Computed values

Within r2SCAN, Zr6AgAs2 (P-62m) is found to have an interband imaginary permittivity ε″ at 3 eV of 13 and an interband imaginary permittivity ε″ at 5 eV of 11.

Ru₃Ir₅ (Cmmm, orthorhombic) was studied in r2SCAN, where its interband imaginary permittivity ε″ at 3 eV equals 21 and its interband imaginary permittivity ε″ at 5 eV equals 6.2.